Computed values

formula  case  functional  remark  result
N_O defect near the interface between amorphous HfO₂ and the amorphous InGaZn₄O₇ beneath it  at a depth of 4.0 Å in amorphous InGaZn₄O₇ from interface 2, with 1 Ga and 2 Zn nearest neighbors  r²SCAN  one site in one model; one charge is only metastable; the glass itself may hold the carrier; includes a wider rearrangement of the stack; not converged with the cell's size; an unsure charge correction; the same calculation in HSE06 missed its lab check  +5/+4 CTL referenced to the VBM of amorphous InGaZn₄O₇ 1.41 eV
N on O's site with added H near the interface of amorphous Al2O3 on amorphous InGaZn4O7  0.3 Å into the amorphous Al2O3 from interface 1  HSE06  one site in one model; includes a wider rearrangement of the stack; this method missed its lab check  +3/0 CTL referenced to the VBM of amorphous InGaZn₄O₇ 1.01 eV